Simulation summary

At the MACE-MPA-0 (machine-learned potential) level, Te substituting for Sb (site 4 of 4) in In5Al3As4Sb4 (space group R3m) (1 in 12) shows a substitution energy of -0.10 eV.
At the r2SCAN meta-GGA level, tantalum-site niobium (Nb_Ta) in V2TaSi6 (space group C222, #21) (sublattice concentration 1/4) shows a substitution energy of -0.19 eV.
At the rMS-RPBEl level, calcium-site magnesium (Mg_Ca) in RhCaGe3 (space group I4mm, #107) (sublattice concentration 1/5) (remark: doubtful: it includes the strain energy of another functional's geometry) shows a substitution energy of 1.94 eV.
According to MACE-MPA-0+D3(BJ) (machine-learned potential), Ti substituting for Fe (site 2 of 2) in FeSi2 (space group Cmce) (1 in 8) has a substitution energy of 1.42 eV.
At the optB88-vdW level, aluminum-site indium (In_Al) (site 2 of 3) in Al4Ag3AuSr2 (space group C222, #21) (sublattice concentration 1/12) (remark: doubtful: it includes the strain energy of another functional's geometry) shows a substitution energy of 0.06 eV.
At the DFT (PBEsol) level, cadmium-site gallium (Ga_Cd) (site 3 of 8) in ordered CdS0.25Se0.75 (space group P3m1, #156) (sublattice concentration 1/24) shows a substitution energy of 0.68 eV.
According to AM05, nickel-site palladium (Pd_Ni) in AlNi2V (space group P4/mmm, #123) (sublattice concentration 1/16) (remark: doubtful: it includes the strain energy of another functional's geometry) has a substitution energy of -0.07 eV.
According to PET-OMat-S (machine-learned potential), tantalum-site germanium (Ge_Ta) in TaKO3 (space group C2/m, #12) (sublattice concentration 1/6) has a substitution energy of 6.33 eV.
At the PET-OMat-S (machine-learned potential) level, rhodium-site palladium (Pd_Rh) (next to 1 Co and 6 La) in PtCoRh2La6 (space group R3, #146) (sublattice concentration 1/8) shows a substitution energy of 0.08 eV.
At the BLYP level, gallium-site silicon (Si_Ga) (site 2 of 2) in Al3Ga2InSb6 (space group Cm, #8) (sublattice concentration 1/6) (remark: doubtful: it includes the strain energy of another functional's geometry) shows a substitution energy of 1.02 eV.
According to HSE06 hybrid DFT, Bi substituting for Sb in Pd5Cu2Sb (space group Fmmm) (1 in 4) has a substitution energy of 0.80 eV.
According to MACE-MPA-0 (machine-learned potential), phosphorus-site aluminum (Al_P) (site 1 of 5) in BeP2 (space group C2/c, #15) (sublattice concentration 1/16) has a substitution energy of 1.24 eV.